1. K2BaI4 (C2/m): r2SCAN+rVV10 shifted to the HSE06 gap RI (long-wavelength limit) 1.75, ε∞ 3.07, RI at 589 nm 1.79, long-wavelength refractive-index anisotropy 0.034, birefringence Δn at 589 nm 0.038, Abbe number (νd) 25